Calculated properties

H-covered Si(001)-2×1 with rebonded SB steps, reaction Ge2H6(g) + H* → GeH3* + GeH4(g) (exchange with a surface group; the molecule's Ge atom gives one of its own H atoms to the leaving group, and takes the surface's) at a surface Si atom that is rebonded to a step, 4.73 nm² cell | HSE06-D3(BJ)//r2SCAN+rVV10 (remark: not checked against measurements) | pre-reaction adsorption energy, negative when bound -0.53 eV | energy of the separated products relative to the separated reactants -0.25 eV | reaction energy ΔE, separated reactants → adsorbed products (before desorption) -0.56 eV | ΔE$_{des}$ of the gaseous product 0.31 eV
a-SiO$_{2}$, surface OH number density = 4.1 per nm², etch step (*O)3Si(OH) + HCl(g) → (*O)2SiCl(OH) + *OH (HCl breaking the Si-O back bond), site with one Si atom initially bonded to four O atoms (1.59, 1.61, 1.64, 1.65 Å), 1.45 nm² surface cell | ωB97M-V//r2SCAN+rVV10 with a CCSD(T) cluster correction (remark: not checked against measurements; one patch of a glass that a learned potential made; one site of one small amorphous model; the surface is metastable, as it has a lower form) | binding energy of the reactant on the surface before reaction (negative if bound) -0.39 eV | energy change from the separated reactants to the product 0.62 eV